Computed values

1. Np2S5 [P42/nmc]: r2SCAN (remark: doubtful: the k-mesh, or the interpolation on it, may be too coarse) largest local spin magnetic moment μ_spin 3.256 Bohr magnetons
2. Co2P2Sm [I4/mmm, no. 139], ε_[001] = +1.6%, uniaxial: PBEsol net magnetic moment μ 1.35 μB/atom
3. C2Cl3N [P21/c, no. 14], at p = 1.5 GPa: B3LYP+SOC computed band gap E_g 6.07 eV
4. C8Si5Ti3 [P3m1, no. 156]: SevenNet-l3i5 (machine-learned potential) mean atomic volume 11.5 A^3/atom
5. MoNbTe4 [P-3m1, no. 164], +2% isotropic strain within the (0001) plane: r²SCAN+rVV10 density of states within about 0.4 eV of the Fermi energy 0.430 states/eV per atom, average in-plane normal stress (+ tensile, − compressive) 2.600 GPa
6. H46N2O2Si20Zn2 [P-1, no. 2]: LDA (remark: doubtful) harmonic mean of the directional hole effective masses 1.742 m_e
7. CdNbPt2 [P4/mmm, no. 123]: PET-OMAD-S (machine-learned potential) (remark: without LO-TO splitting) ω_max(Γ) 216 cm^-1
8. H2KO3PS [Cm, no. 8], +1% isotropic strain within the (001) plane: PBEsol (remark: doubtful) harmonic mean of the directional hole effective masses 6.945 m_e
9. W2Mo2SeTe7 [P3m1], -1% uniaxial strain along [1-100]: GLLB-SC (remark: doubtful) harmonic mean of the directional hole effective masses 1.841 m_e
10. CoIr6Ni [C2/m, no. 12], spin-parallel state: SOGGA density of states within about 0.4 eV of the Fermi energy 1.169 states/eV per atom, spin polarisation near the Fermi level -0.96 %, largest local spin magnetic moment μ_spin 0.871 Bohr magnetons
11. Ba2InO4 [I4/mmm, no. 139]: LDA density of states within about 0.2 eV of the Fermi energy 1.188 states/eV per atom
12. AuCrSe4 [P2/m, no. 10], moments aligned ↑↑↓: LDA net magnetic moment μ 0.15 μB/atom